First-principles data

At the r2SCAN+rVV10 level, an unsupported (100) nanosheet comprising 2 cationic layers of orthorhombic Pca21-Hf0.5Zr0.5O2 (polar axis c, Hf and Zr in alternate planes, bare, faces named by its polarization as cut) (remark: not checked against measurements; the film left that phase as it relaxed, and what it became depends on the search) shows an excess stress per face along the cell's 5.04 Å edge (positive if tensile) of 1.30 N/m, an excess stress per face perpendicular to the cell's 5.04 Å edge (positive if tensile) of 1.60 N/m and a magnitude of the shear excess stress per face along the cell's 5.04 Å edge of 5.64 N/m.
According to rev-vdW-DF2, the reaction cyclo[CH2CH2CH2CHCHCH]* → chd* + H* on Si-terminated Mo3Si(110) (chd: 1,3-cyclohexadiene) has a C-H distance in the transition state (breaking bond) of 1.55 Å, a magnitude of the transition state's imaginary frequency (rigid slab) of 936 cm-1, a net Bader charge on the adsorbate in the transition state of -1.10 e and a zero-point correction to the forward barrier of -0.16 eV.